[PBEsol] trigonal Ga3ScAl2N6 (P31m, trigonal), (0001) in-plane biaxial strain of +0.5%: calculated electronic band gap = 2.62 eV
[PBEsol] trigonal In4Al2AsSb5 (P3m1, trigonal): volume = 31.7 Å³ per atom
[LDA] K2Li8TaNbO10 (P1): longest Ta bond length in the first coordination shell = 2.282 angstrom
[vdW-DF-cx] cubic Rb2PdAgF6 (Fm-3m, cubic), constrained to the K2PdAgF6 lattice: calculated electronic band gap = 0.00 eV
[LDA] monoclinic Zr2TiSSe5 (Cm, monoclinic), ε_[010] = +1%, uniaxial: D(E) averaged from about 0.2 eV below to about 0.2 eV above EF = 0.119 states/eV per atom
[r2SCAN] monoclinic PdCoGeSi (Pm, monoclinic): volume = 13.7 Å³ per atom
[HSE06@PBE] monoclinic ordered Ge0.5Si2.5N4 (Pm, monoclinic), ε_[010] = -1%, uniaxial: calculated electronic band gap = 5.56 eV
[MACE-MPA-0 (machine-learned potential)] orthorhombic CaSrZr2O6 (Pmm2, orthorhombic): heat of formation = -3.33 eV per atom
[vdW-DF2] trigonal Se (P3121, trigonal), (0001)-plane biaxial strain: +2%, cell clamped out of plane: calculated electronic band gap = 0.69 eV [experimental value: unstrained Se (gray, helical chains, P3121): band gap = 1.84 eV]
[PBE] rhombohedral BaPbTeSe (R3m, rhombohedral), ε_[0001] = +1%, uniaxial: lattice parameter a = 4.683 angstrom, c-axis length = 23.18 angstrom, density = 6.237 g/cc, avg. NN distance rNN = 3.255 angstrom, shortest Pb nearest-neighbour distance = 3.242 angstrom, longest Pb bond length in the first coordination shell = 3.270 angstrom
[PBEsol] Ag2Sc2TeSe3 (Fmm2): S-wave velocity of the polycrystalline material = 1.116 km s⁻¹, Debye characteristic temperature from elastic data = 124.7 K
[PBEsol] rhombohedral GeBiSbTe4 (R3m, rhombohedral): calculated electronic band gap = 0.00 eV [experimental value: GeBiSbTe4 (trigonal, R-3m): band gap = 0.2 eV]
[LDA] wurtzite InP (P63mc, hexagonal): compression modulus = 71 GPa [experimental value: InP (zincblende, F-43m): bulk modulus = 71.1 GPa (single crystal, 300 K, from measured elastic constants, ultrasonic wave velocities)]
[LDA] hexagonal Mn2AsCl (P-6m2, hexagonal): total magnetic moment per atom = 0.00 μB per atom
[PBEsol] orthorhombic ordered ZnGa1.75Al0.25 (Amm2, orthorhombic): volume = 17.8 Å³ per atom
[SevenNet-0 (machine-learned potential)] monoclinic ordered In0.75Ga0.25N (Cc, monoclinic): volume = 14.9 Å³ per atom